DFT results

HfZrCN (space group P-6m2), 2 + 2 superlattice; PBEsol; volume: 12.0 Å3/atom
WBC (space group P2/c), 2 + 2 superlattice; PET-OMAD-S (machine-learned potential); E_form: 0.10 eV per atom